Compound	Space group	Case	Method	Remark	Result
Ni9CrSc2	#123	uniaxial strain ∥ [001]: +1%	DFT (r2SCAN)	-	near-Fermi-level density of states (DOS, window half-width ≈ 0.4 eV) 0.821 states/eV per atom; spin polarisation near the Fermi level 49.76 %; highest spin magnetic moment among all atomic sites 2.185 Bohr magnetons
GaB5N3P3	Cm	-	hybrid DFT (HSE06)	-	calculated VBM–CBM gap 0.00 eV
AgLa4Mg3	#123	-	hybrid DFT (HSE06)	doubtful: it includes the strain energy of another functional's geometry	E_f -0.20 eV per atom
iron trihydride (FeH3)	#221	-	WC	-	B_0 226 GPa
V2Ta2C3	#160	-	PET-OMAD-S (machine-learned potential)	-	C44 19.11 GPa; ν_H 0.394
OsSc2LiO6	#14	(001)-plane biaxial strain: +0.5%	hybrid DFT (HSE06)	-	calculated VBM–CBM gap 1.94 eV
Pt6CrTa	#187	-	hybrid DFT (HSE06)	-	calculated VBM–CBM gap 0.00 eV
V3Ta5	P4/mmm	+2% biaxial strain in the (001) plane	DFT (r2SCAN)	-	cell length a 3.250 angstrom; lattice parameter c 12.59 angstrom; density 13.21 g cm⁻³; mean distance to the closest neighbouring atom 2.753 angstrom; minimum distance from V to its nearest neighbors 2.747 angstrom; distance from V to its farthest first-shell neighbor 2.765 angstrom